{"formula": "CrMnAs", "sg": "P4/nmm", "xc": "DFT-PBE", "density ρ [g/cc]": 7.27, "energy relative to competing phases [meV atom⁻¹]": 67, "crystal binding energy relative to isolated atoms [eV per atom]": 3.76, "density of states at the Fermi level [per eV per atom]": 0.64}
{"formula": "NiF3", "sg": "C2/c", "xc": "r²SCAN+U fit to orders", "magnon bandwidth W from a fit to the energies of magnetic configurations [meV]": 233, "Curie-Weiss temperature from energy mapping [K]": 278, "spin stiffness D (fit to magnetic orderings) [meV Å²]": 342}
{"formula": "VCr2Si6", "sg": "C222", "xc": "DFT-r2SCAN", "shear modulus [GPa]": 171.2, "Young's modulus [GPa]": 401}
{"formula": "KFeCr2O8", "sg": "C2/m", "xc": "PBEsol+DMFT at 600 K", "magnetic-ion contribution to the states at the poorer edge of that gap [%]": 2}